Computed values

With HSE06, we obtain for Ca_Hf-F_O in monoclinic hafnium oxide in P21/c (charge 0, spin 1/2, on the O site with 3 Hf at a mean 2.08 Å, about C1 symmetry, nucleus: Hf with 7 O at 2.04 to 2.26 Å, 4.01 Å from the atom with the most spin) (remark: this charge is never the stable one; the isotropic part lacks core polarization) an isotropic hyperfine coupling constant of ¹⁷⁷Hf of 8.45 MHz and a dipolar ¹⁷⁷Hf hyperfine coupling constant T (A∥ = a_iso + 2T) of 3.38 MHz.